crystal  symmetry  case  method  remark  result
InGa3N2As2(010) surface  Cm  5.4 Å thick layer  DFT-PBEsol  -  calculated band gap 0.3 eV
Ca2HfO4(100) surface  Pbam  11.4 Å thick layer  DFT-r2SCAN  -  calculated band gap 3.0 eV
BaMgAuZn  R3m  -  DFT-PBEsol  -  elastic constant C13 21.24 GPa; elastic constant C33 49.93 GPa; elastic constant C44 10.16 GPa; Poisson's ratio (Hill average) 0.322; longitudinal speed of sound in a polycrystal 3.062 km/s; transverse speed of sound in a polycrystal 1.568 km/s
FeNi5(110) surface  P4/mmm  6.9 Å thick layer  MACE-MPA-0 (machine-learned potential)  -  surface energy 2.8 J/m²
Ti3V  -  (110) thin film, ~11 Å thick  DFT-r2SCAN  -  work function 3.3 eV
Ca2BiS(11-20) surface  R-3m  4.0 Å thick layer  DFT-r2SCAN  -  mean distance to the nearest neighbour 2.774 Å; distance between the film's outermost nuclei 1.755 Å; shortest distance between two atoms 2.686 Å
RuTlF6  R-3  -  r²SCAN+rVV10  -  largest spin moment on one atom 1.817 μB
RaMn2O3  C2/m  -  DFT-HSE06  -  calculated widest gap near the Fermi level 2.547 eV; calculated gap between filled and empty levels 2.547 eV; largest spin moment on one atom 4.245 μB
Hf6PdGa2  P-62m  (10-10) surface, 13.5 Å film  DFT-r2SCAN  -  density of states within about 0.2 eV of the Fermi level 0.959 states/eV per atom
Rh4Ni5(100) surface  I4/mmm  7.7 Å thick layer  DFT-HSE06  -  work function 4.1 eV
ZrSe2Br2  P-1  neutral Br interstitial, 30-atom cell  r²SCAN+rVV10  -  calculated widest gap near the Fermi level 0.680 eV; calculated gap between filled and empty levels 0.314 eV
tetradymite-type Sb2SeTe2  -  substitutional iron impurity at the antimony site (Fe_Sb), 1 of 14 replaced  DFT-r2SCAN  -  net spin moment of the cell 5 μB; largest spin moment on one atom 3.695 μB
Sc3Ga2N5  Immm  (010) surface, 8.9 Å film  r²SCAN+SOC  -  electron affinity 3.0 eV
Te2As2Se  -  substitutional antimony impurity at the tellurium site (Sb_Te) in a sheet, 1 of 24 replaced  DFT-r2SCAN  doubtful: the cells may differ in a second way, such as a distortion that only some of them made, so their differences needn't come from the stated change  lattice constant a 3.969 Å; height between the outermost atoms 7.143 Å; change in area per atom 0.230 %
Pt2CuAl3  P-4m2  neutral aluminum vacancy (V_Al) (next to 5 Al, 1 Cu and 4 Pt), 24 atoms per supercell, pure elements as reference  r²SCAN+SOC  doubtful: it includes the strain energy of another functional's geometry  formation energy 2.8 eV
Sn2PtS5Se  Cm  sheet, 2 layers  r²SCAN+D3(BJ)  -  cleavage energy 0.3 J/m²
Ti3Pt2NiGe3  P3m1  -  DFT-HSE06  doubtful: it includes the strain energy of another functional's geometry  formation energy -0.9 eV per atom
Ca3Zn2Si4  C2/m  -  OFR2  -  density of states within about 0.2 eV of the Fermi level 0.285 states/eV per atom
Ti2MoGa2  P4/mbm  substitutional zinc impurity at the gallium site (Zn_Ga), 1 of 12 replaced  DFT-r2SCAN  -  density of states within about 0.4 eV of the Fermi level 0.710 states/eV per atom
low-temperature triclinic IrTe2  -  substitutional arsenic impurity at the tellurium site (As_Te) (site 3 of 5), 1 of 30 replaced  TM  -  density of states within about 0.4 eV of the Fermi level 0.438 states/eV per atom
CaLa2Te3(10-10) surface  P-3m1  15.5 Å thick layer  DFT-r2SCAN  -  surface energy 1.0 J/m²
Rh2Ge  Pnma  (100) surface, 8.1 Å film  DFT-PBEsol  -  surface energy 2.1 J/m²
NiV2Se4(010) surface  C2/m  6.7 Å thick layer  DFT-HSE06  -  calculated band gap 0.0 eV
AgPbAsS3(001) surface  P2_1/c  10.8 Å thick layer  DFT-HSE06  -  calculated smallest direct gap 2.490 eV